First-principles data

Crystal, Space group, System, Method, Remark, Result
molecule of H2 occupying an interstice of a low-density amorphous InGaZnO4 network (mass density 4.75 g/cm³), -, "Fermi level at the conduction band minimum, against H2 gas", DD-PBE0, a learned potential made the glass; not checked against measurements, "site-to-site scatter (one standard deviation) of formation energies beside voids, with H2 remaining whole in charge state 0 0.03 eV"
"wurtzite-type AlN with indium on 8.33% of the cation sites, filling adjoining basal planes sequentially", -, "stress-free, Al44In4N48 cell, uniform polarization reversal through the layered hexagonal structure", r²SCAN+rVV10, not checked against measurements, "polarization reversal barrier 273.3 meV per formula unit; energy offset of the reversed-polarization state from the starting state, without dopant migration 0.0 meV per formula unit; Ps = ΔP/2 along the c axis 133.3 μC/cm2"
baddeleyite-type HfO2, -, "interstitial Rh atom, net spin 0 μB at charge +1 and 1 μB at charge 0", r²SCAN + one-dimensional multiphonon theory with HSE06 coupling, "one charge is never the lowest (negative U); from an extrapolated curve; other routes probably dominate; such values missed their lab check badly, and real capture can be far faster", "direct non-radiative multiphonon capture cross-section for electrons at 300 K, defect initially in charge state +1 2e-17 cm²"
WSi2, "I4/mmm, No. 139", "C11b structure, in tension along [001], other stresses relaxed", r2SCAN, -, "lowest normal-mode frequency of a small supercell at tensile strain ε = 5% (centre-of-mass translations omitted, negative for an unstable mode) 3.41 THz; lowest normal-mode frequency of a small supercell at tensile strain ε = 7.5% (centre-of-mass translations omitted, negative for an unstable mode) 2.22 THz"
MoP, "P-6m2, No. 187", "free-standing 1.12 nm thick (10-10) film, 8 atomic layers, unlike faces with the top one P-terminated, with 9.7 H atoms/nm² adsorbed in an ordered layer on the top face", r2SCAN, -, H height above the topmost atom of the film 1.41 Å; minimum distance between adsorbed H and its nearest P neighbor 1.41 Å
reaction of [Si(C2H4NO2)(OH)5]²⁻ with C2H5NO2 in water to give [Si(C2H4NO2)2(OH)4]²⁻ and H2O, -, "ligand, in any protonation state: glycinate", DLPNO-CCSD(T)/CBS//B3LYP-D4 plus ωB97M-V/SMD solvation with no outer waters, "not checked against measurements, and ωB97M-V/SMD's mean absolute error on binding constants is 8.1 log units", decimal logarithm of the equilibrium constant K at 25 °C 2.8
[Zr(NH3)(OH)4(H2O)] (solvent: water), -, "distorted octahedral, singlet", B3LYP-D4/C-PCM with no outer waters, -, harmonic wavenumber of the highest-frequency mode 3849 1/cm
OH-terminated α-cristobalite SiO2(101) with 4.9 single Si-OH groups per nm², -, "gain peak (mostly the O-H stretch of hydrogen-bonded OH bonded to Si; the higher in wavenumber of 2 such) in the infrared difference spectrum (after less before, reacting groups only, field normal to the surface, 20 cm-1 line width) of the step O-H* + Hf(OMe)4 → O-Hf(OMe)3* + MeOH, 1.6 nm² cell", r²SCAN+rVV10, not checked against measurements; the product may have lower forms, increase in infrared intensity per cell (equivalent single line of the same height) 320 km/mol
initial complex of Pt(CH2CHCH2)2 with Al(CH3)3 on the gas-phase ligand-exchange pathway to Pt(CH2CHCH2)(CH3) + Al(CH2CHCH2)(CH3)2, -, singlet, r²SCAN-D4//ωB97X-D3(BJ), not checked against measurements, enthalpy at 298 K with respect to the infinitely separated reactants -51.6 kJ/mol
SiPh(OMe)3 adsorbed on bare TiN(100), -, "coverage 0.56 per nm², intact", r²SCAN+rVV10, this method missed its lab check, adsorbate binding energy Eb (more negative = stronger binding) -2.06 eV
monoclinic (P21/c) HfO2 with Y on 6.25% of the cation sites and Nb on 6.25% of the cation sites, -, "clamped to the polar phase's (001) plane at 0% biaxial strain, in its own lowest orientation, one quasi-random Hf28Y2Nb2O64 cell", r2SCAN, not checked against measurements, "εr^S (static, mean) 18.8; clamped out-of-plane static dielectric constant with the long axis normal to the film and the 2-fold axis in-plane 15.6; average high-frequency dielectric constant ε∞ 4.65; lowest principal static dielectric constant at constant strain 15.2; intermediate principal static κ at fixed strain 20.4; highest principal static k value at fixed strain 20.7"
amorphous Ga-Zn oxide (Ga:Zn = 1:2), -, "O atom (neighbours Ga at 1.86 Å (which has 4 O), Zn at 1.96 Å (4 O), Zn at 1.97 Å (4 O), Zn at 2.49 Å (5 O); 2.42 Å from the defect) at an O vacancy (charge +1; the missing O was bonded to 2 Ga and 1 Zn; nearest metals Zn at 1.8 Å, Ga at 1.9 Å, Ga at 2.3 Å, Zn at 2.8 Å and Ga at 3.4 Å)", r2SCAN, a learned potential made the glass; it may ionize in a larger cell; this form is never the stable one in HSE06, s-projected atomic spin population (PAW sphere) 0.011 electrons; α minus β p-electron population in the atom's PAW sphere 0.081 electrons